Simulation summary

## YMnGeO5 (P-1)
r²SCAN+U results
remark: without LO-TO splitting
highest optical phonon frequency at Γ: 808 1/cm

## triclinic Sr(OH)Cl·4H2O (P-1)
r²SCAN+rVV10 results
remark: without LO-TO splitting
highest optical phonon frequency at Γ: 3714 1/cm

## rutile GeO2 (P42/mnm)
r2SCAN results
remark: without LO-TO splitting
highest optical phonon frequency at Γ: 855 1/cm
measured: highest zone-centre phonon = 870 cm⁻¹ (rutile, B2g Raman)

## monoclinic vanadyl phosphate (C2/c)
r2SCAN results
remark: has imaginary modes; without LO-TO splitting
highest optical phonon frequency at Γ: 1110 1/cm

## tetragonal In2SnTe (I-42d)
r²SCAN+rVV10 results
remark: without LO-TO splitting
highest optical phonon frequency at Γ: 199 1/cm

## orthorhombic rubidium chromate (Pnma)
r2SCAN results
remark: without LO-TO splitting
highest optical phonon frequency at Γ: 967 1/cm

## tetragonal YbGa6 (P4/nbm)
r2SCAN results
remark: has imaginary modes; without LO-TO splitting
highest optical phonon frequency at Γ: 278 1/cm

## K2InMoF6 (Pmmn)
r²SCAN+U+rVV10 results
remark: has imaginary modes; without LO-TO splitting
highest optical phonon frequency at Γ: 534 1/cm